DFT results

[DFT-PBEsol] In2Ga2Al3As7 (space group Cm, monoclinic), V_As^{0} (site 2 of 7), 56 atoms/cell (remark: doubtful: the moment doesn't fit the electron count, so bands are partly filled on this k-mesh): total spin magnetic moment of the cell = 0.776 μB, maximum local spin moment = 0.071 μB
[TM] In2Ga3Al3N8 (space group R3m, rhombohedral), C_N (site 1 of 8), 3.12% C-doped (remark: doubtful): total spin magnetic moment of the cell = 0.375 μB, maximum local spin moment = 0.091 μB
[PBEsol+SOC] NaLaTi2O6 (sodium lanthanum titanate) (space group R3, rhombohedral), V_Ti^{0} (site 1 of 2), 40 atoms/cell: total spin magnetic moment of the cell = 3.962 μB, maximum local spin moment = 0.623 μB, largest orbital moment magnitude on any atom = 0.005 μB
[r2SCAN+D3(BJ)] BiTeO3I (space group P21/c, monoclinic), Pb_Bi, substituted fraction x = 1/4: total spin magnetic moment of the cell = 1 μB, maximum local spin moment = 0.290 μB
[DFT-PBEsol] Ba2WO5 (space group Pnma, orthorhombic), Cs_Ba (site 1 of 2), substituted fraction x = 1/8: total spin magnetic moment of the cell = 1 μB, maximum local spin moment = 0.150 μB
[TASK] Ruddlesden-Popper Ba2ZrO4, As_O (next to 2 Zr), substituted fraction x = 1/20: total spin magnetic moment of the cell = 1 μB, maximum local spin moment = 0.388 μB
[AK13] CuWO3F2 (space group P21/m, monoclinic), Ni_Cu, substituted fraction x = 1/4 (remark: doubtful): total spin magnetic moment of the cell = 3 μB, maximum local spin moment = 1.760 μB
[DSH] zinc-blende beryllium sulfide (space group F-43m, cubic), Bi_Be, substituted fraction x = 1/16 (remark: doubtful): total spin magnetic moment of the cell = 0.250 μB, maximum local spin moment = 0.074 μB
[SCAN+rVV10] Cs3SnPSe7 (space group P-1, triclinic), V_Cs^{0} (9-fold site), 24 atoms/cell: total spin magnetic moment of the cell = 1 μB, maximum local spin moment = 0.306 μB
[vdW-DF-cx] HfPt3S8 (space group C2/m, monoclinic), Al_Pt (site 2 of 2), substituted fraction x = 1/9 (remark: doubtful): total spin magnetic moment of the cell = 0.005 μB, maximum local spin moment = 0.001 μB
[DFT-r2SCAN] GdNiBi (space group F-43m), neutral Ni-on-Bi antisite, 24-atom cell (remark: doubtful): total spin magnetic moment of the cell = 57.22 μB, maximum local spin moment = 6.847 μB
[r2SCAN+D3(BJ)] Sc3In2Ga2N7 (space group R3m, rhombohedral), Si_N (site 3 of 7), 14.3% Si-doped (remark: doubtful): total spin magnetic moment of the cell = 0.234 μB, maximum local spin moment = 0.049 μB
[DFT-r2SCAN] GeSiN2O (space group Pmm2, orthorhombic), V_Ge^{0}, 40 atoms/cell: total spin magnetic moment of the cell = 4 μB, maximum local spin moment = 0.732 μB
[vdW-DF2] BaSrTiS4 (space group P21/m), Ag substituting for Sr, 1 in 4: total spin magnetic moment of the cell = 1 μB, maximum local spin moment = 0.255 μB
[DFT-r2SCAN] NbVO5 (space group Pnma, orthorhombic), Br_O (site 3 of 4), substituted fraction x = 1/20 (remark: doubtful: the moment doesn't fit the electron count, so bands are partly filled on this k-mesh): total spin magnetic moment of the cell = 0.841 μB, maximum local spin moment = 0.122 μB
[r2SCAN+rVV10] Ba3Fe3Si2NbO14 (space group P321), Ge substituting for Si, 1 in 4 (remark: not the ground state): total spin magnetic moment of the cell = 30 μB, maximum local spin moment = 3.864 μB